1. tetragonal Bi2ScAlO6 [No. 123]: PBE mean electron mass 0.17 electron masses
2. hexagonal TiSiC2 [No. 186], -3% biaxial strain in the (0001) plane, other dimensions held: PBEsol mean electron mass 0.30 electron masses
3. ZrTi3O8 [P-4m2], -3.6% biaxial strain in the (110) plane, other dimensions held: GLLB-SC mean electron mass 0.82 electron masses
4. monoclinic Hf2N2O [No. 15], -3% biaxial strain in the (001) plane, other dimensions held: r²SCAN mean electron mass 0.69 electron masses